First-principles data

HSEsol predicts that a (101)-oriented surface of Zr4Ru in I4/m (12.1 Å film) has a theoretical bandgap energy of 0.00 eV.

HSE03 gives the (110) surface of AgInBi in F-43m (12.0 Å film) a theoretical bandgap energy of 0.00 eV.

HSE predicts that a (001)-oriented surface of MoSi2O6 in C2/c (9.7 Å film) has a theoretical bandgap energy of 1.23 eV.

HSE12s gives a (110)-oriented surface of BaInTaO5 in C2/c (11.0 Å film) a theoretical bandgap energy of 4.46 eV.